Computed values

Calculations on LaOs4B4 (100) [P4_2/n, No. 86] (terminated by half a plane of La over Os) with r2SCAN yield a vacuum work function of 3.4 eV.
With r2SCAN with HSE06 band edges, we obtain for W at the Nb position in Ca2LaNbO6 [Pc, No. 7] an unpaired electron number in the q = +1 state of 0.00, an unpaired electron number in the q = 0 state of 1 and an unpaired electron number in the q = -1 state of 2.